Simulation summary

| Compound | Space group | System | Theory | VBM depth below vacuum [eV] |
|---|---|---|---|---|
| clinopyroxene NaInGe2O6 (11-1) | - | terminated by NaO over Ge, from the bulk band edges | r2SCAN meta-GGA | 7.33 |
| Cu2MgSiS4 (001) | #121 | terminated by half a plane of Cu over 2 S, from the bulk band edges | HSE06 hybrid DFT | 5.63 |